First-principles data

- WTi2C3 (space group P6_3/mmc, hexagonal): DFT (r2SCAN) ΔHf -0.74 eV per atom
- Fe2RbCsTe4 (space group C2, monoclinic): r2SCAN+rVV10 maximum atomic magnetic moment μ_max 3.35 μB, saturation magnetic polarisation Js 0.00 T, energetic preference for ferromagnetism over the lowest-lying alternative ordering -392 meV per magnetic atom